M-YTaO4 [C2/c], (010) surface, 16.6 Å film by BLYP → ionization potential 6.75 eV
Ge₃C [R3m], (112̄0) facet, thickness t = 3.6 Å by DFT-PBEsol → ionization potential 4.68 eV
MoNb₂WTa₂C₃N₃ [Cm] by PET-OMat-S (machine-learned potential) → bulk modulus 319 GPa
Cs₂Se [Pnma], neutral H interstitial defect (Hᵢ), 24 atoms/cell by PBE+D3(BJ) → net spin moment of the cell 1 μB, largest spin moment on one atom 0.139 μB
coccinite (HgI₂), free-standing 2D crystal, layer count 2 by r²SCAN+D4 → electron affinity 4.46 eV
MoW₄ [R3̄m], (0001) facet, thickness t = 9.1 Å by DFT-PBE (remark: doubtful: it includes the strain energy of another functional's geometry) → surface energy 3.62 J/m²
LiI, (110)-oriented film, ~11 Å thick, outermost I replaced by Cl by DFT-PBE → mean distance to the nearest neighbour 2.667 Å, height between the outermost atoms 7.960 Å, distance from a replaced site to the nearest atom of the rest of the film 2.491 Å
Al2AsSb [P-4m2] by PET-MAD-S 1.6 (machine-learned potential) → volume 26.1 Å³ per atom